{"formula": "thermal ALD of CoSi2 on Si-terminated CoSi2(111) from Co(acac)3, then SiH2I2", "case": "doses: 10 Pa for 2 s then 100 Pa for 10 s, with 5 s purges, acac: acetylacetonate", "xc": "a mean-field microkinetic model on r2SCAN+rVV10//rev-vdW-DF2 (worse than guessing on published processes)", "remark": "this model missed its lab check; growth from the precursor alone may be false; the model has no sink for the precursor's carbon, so any that stays limits growth; no growth of CoSi2, with solid C favoured; that may be false, as this functional puts deposition too far uphill; not yet steady", "net growth per cycle (GPC) of Co at 300 °C [atoms/nm²]": 0.00, "net growth per cycle (GPC) of Si at 300 °C [atoms/nm²]": 0.00, "net growth per cycle (GPC) of Co at 400 °C [atoms/nm²]": 0.00, "net growth per cycle (GPC) of Si at 400 °C [atoms/nm²]": 0.00}
{"formula": "thermal ALD of CoSi on Co/Si-terminated CoSi(100) from Co(Me-amd)2, then SiCl4, then H2", "case": "doses: 10 Pa for 2 s then 100 Pa for 10 s then 100 Pa for 10 s, with 5 s purges, Me-amd: N,N'-dimethylacetamidinate", "xc": "a mean-field microkinetic model on r2SCAN+rVV10//rev-vdW-DF2 (worse than guessing on published processes)", "remark": "this model missed its lab check; growth from the precursor alone may be false; the precursor already loosens a ligand as it lands; the model has no sink for the precursor's carbon, so any that stays limits growth; the precursor may be bound too weakly, as this method favours another spin; the slab's lower magnetic state isn't used; self-limited growth, off the film's composition, with solid C favoured; not yet steady", "net growth per cycle (GPC) of Co at 100 °C [atoms/nm²]": 0.32, "net growth per cycle (GPC) of Si at 100 °C [atoms/nm²]": 0.0057}